Q: What does HSE03 give for a 2D sheet of Pb2HgO2Cl2 [C2/m] (number of layers: 1)?
A: The calculated bandgap is 3.85 eV.

Task: estimate the DFT (r2SCAN) result for a (010) slab of Mn2Fe3Pd [C2/m] (film thickness 3.5 Å).
Answer: calculated bandgap 0.00 eV

Q: What does DFT (r2SCAN) give for the (001) surface of LaRhSi2 [Cmcm] (8.4 Å film)?
A: The calculated bandgap is 0.00 eV.
Measurements on bulk LaRhSi2 (oC16 (CeNiSi2 type), Cmcm) find a band gap of 0 eV (a metal, no gap).

Q: What does vdW-DF2 give for ZrTiZnGa [I-4m2]?
A: The calculated bandgap is 0.00 eV.

Task: estimate the hybrid DFT (HSE06) result for the (100) surface of KLi2F3 [I4/mmm] (9.4 Å film).
Answer: calculated bandgap 7.74 eV

Task: estimate the BEEF-vdW result for a (010) slab of Ta3W2C5 [Immm] (film thickness 8.8 Å).
Answer: calculated bandgap 0.00 eV

Q: What does DFT (r2SCAN) give for MgGePAs [I2_12_12_1]?
A: The calculated bandgap is 1.58 eV.

Q: What does AM05 give for a (100)-oriented slab of LaTi2Ga4 (~14 Å thick, indexed on the ordered crystal's axes)?
A: The calculated bandgap is 0.00 eV.